[r2SCAN meta-GGA] monoclinic IGZO (space group #10), iron hopping between interstitial positions, with its cations ordered, path: the lowest for long-range travel along one line, charge +3 (remark: the supercell may bias an open shell's anisotropy; not checked against measurements): slope of the migration barrier with tensile biaxial strain in the (001) plane = -40 meV/%, slope of the migration barrier with tensile strain under uniaxial stress along [100] = -46 meV/%
[r2SCAN meta-GGA] 4H-SiC (space group P63mc), P migration by the vacancy mechanism, path: the lowest for long-range travel within one plane, on Si's site, paired with a vacancy of Si, charge -2 (remark: a rival form or path lies close; the supercell may bias an open shell's anisotropy; not checked against measurements): slope of the migration barrier with tensile biaxial strain in the (001) plane = 40 meV/%, slope of the migration barrier with tensile strain under uniaxial stress along [100] (minimum over orientations) = -52 meV/%, slope of the migration barrier with tensile strain under uniaxial stress along [100] (maximum over orientations) = 143 meV/%
[r2SCAN meta-GGA] monoclinic HfO2 (space group P21/c), Fe migration by the interstitial mechanism, path: the lowest for long-range travel within one plane, charge 0 (remark: the supercell may bias an open shell's anisotropy; not checked against measurements): slope of the migration barrier with tensile biaxial strain in the (001) plane = -157 meV/%, slope of the migration barrier with tensile strain under uniaxial stress along [100] = -20 meV/%
[HSE06 hybrid DFT] 2H-aluminum nitride, nickel hopping between interstitial positions, path: the lowest for long-range travel within one plane, charge +2 (remark: the supercell may bias an open shell's anisotropy; not checked against measurements): slope of the migration barrier with tensile biaxial strain in the (001) plane = 91 meV/%, slope of the migration barrier with tensile strain under uniaxial stress along [100] (minimum over orientations) = 27 meV/%, slope of the migration barrier with tensile strain under uniaxial stress along [100] (maximum over orientations) = 35 meV/%
[r2SCAN meta-GGA] θ-alumina, tungsten hopping between interstitial positions, path: the lowest for long-range travel along one line, charge +2 (remark: a rival form or path lies close; the supercell may bias an open shell's anisotropy; not checked against measurements): slope of the migration barrier with tensile biaxial strain in the (001) plane = 13 meV/%, slope of the migration barrier with tensile strain under uniaxial stress along [100] = -73 meV/%
[DFT (PBEsol)] monoclinic HZO (space group #7), chromium hopping between interstitial positions, an ordered alloy, path: the lowest for long-range travel along one line, charge 0 (remark: a change of spin could lower the barrier; a rival form or path lies close; the supercell may bias an open shell's anisotropy; not checked against measurements): slope of the migration barrier with tensile biaxial strain in the (001) plane = -142 meV/%, slope of the migration barrier with tensile strain under uniaxial stress along [100] = -68 meV/%
[DFT (PBEsol)] quartz (silica) (space group #154), chromium hopping between interstitial positions, path: the lowest for long-range travel along one line, charge +2 (remark: the supercell may bias an open shell's anisotropy; not checked against measurements): slope of the migration barrier with tensile biaxial strain in the (001) plane = -29 meV/%, slope of the migration barrier with tensile strain under uniaxial stress along [100] (minimum over orientations) = -23 meV/%, slope of the migration barrier with tensile strain under uniaxial stress along [100] (maximum over orientations) = -7 meV/%
[DFT (PBEsol)] wurtzite GaN (space group P63mc), Fe migration by the vacancy mechanism, path: the lowest for long-range travel within one plane, on Ga's site, paired with a vacancy of Ga, charge -3 (remark: a rival form or path lies close; the supercell may bias an open shell's anisotropy; not checked against measurements): slope of the migration barrier with tensile biaxial strain in the (001) plane = 108 meV/%, slope of the migration barrier with tensile strain under uniaxial stress along [100] (minimum over orientations) = -2 meV/%, slope of the migration barrier with tensile strain under uniaxial stress along [100] (maximum over orientations) = 113 meV/%
[r2SCAN meta-GGA] monoclinic gallium oxide, nickel hopping between interstitial positions, path: the lowest for long-range travel along one line, charge +1 (remark: a rival form or path lies close; the supercell may bias an open shell's anisotropy; not checked against measurements): slope of the migration barrier with tensile biaxial strain in the (001) plane = 6 meV/%, slope of the migration barrier with tensile strain under uniaxial stress along [100] = -4 meV/%
[r2SCAN meta-GGA] baddeleyite (zirconia), ruthenium hopping between interstitial positions, path: the lowest for long-range travel within one plane, charge +1 (remark: a rival form or path lies close; the supercell may bias an open shell's anisotropy; not checked against measurements): slope of the migration barrier with tensile biaxial strain in the (001) plane = -63 meV/%, slope of the migration barrier with tensile strain under uniaxial stress along [100] = 100 meV/%
[HSE06 hybrid DFT] rutile germanium dioxide, copper hopping between interstitial positions, path: the lowest for long-range travel along one line, charge +2 (remark: the supercell may bias an open shell's anisotropy; not checked against measurements): slope of the migration barrier with tensile biaxial strain in the (001) plane = -30 meV/%, slope of the migration barrier with tensile strain under uniaxial stress along [100] = -8 meV/%
[HSE06 hybrid DFT] bixbyite indium oxide (space group #206), manganese hopping between interstitial positions, path: the lowest for long-range travel, charge +3 (remark: depends on the cell's size; a rival form or path lies close; the supercell may bias an open shell's anisotropy; not checked against measurements): slope of the migration barrier with tensile biaxial strain in the (001) plane (minimum over orientations) = -65 meV/%, slope of the migration barrier with tensile biaxial strain in the (001) plane (maximum over orientations) = -48 meV/%, slope of the migration barrier with tensile strain under uniaxial stress along [110] (minimum over orientations) = -40 meV/%, slope of the migration barrier with tensile strain under uniaxial stress along [110] (maximum over orientations) = 7 meV/%
[DFT (PBEsol)] cubic magnesium oxide (space group #225), nitrogen hopping between interstitial positions, path: the lowest for long-range travel, charge +1 (remark: the supercell may bias an open shell's anisotropy; not checked against measurements): slope of the migration barrier with tensile biaxial strain in the (001) plane (minimum over orientations) = -111 meV/%, slope of the migration barrier with tensile biaxial strain in the (001) plane (maximum over orientations) = 55 meV/%, slope of the migration barrier with tensile strain under uniaxial stress along [110] (minimum over orientations) = -106 meV/%, slope of the migration barrier with tensile strain under uniaxial stress along [110] (maximum over orientations) = 26 meV/%
[HSE06 hybrid DFT] β-silicon nitride, silver hopping between interstitial positions, path: the lowest for long-range travel along one line, charge 0 (remark: the supercell may bias an open shell's anisotropy; not checked against measurements): slope of the migration barrier with tensile biaxial strain in the (001) plane = -8 meV/%, slope of the migration barrier with tensile strain under uniaxial stress along [100] = -2 meV/%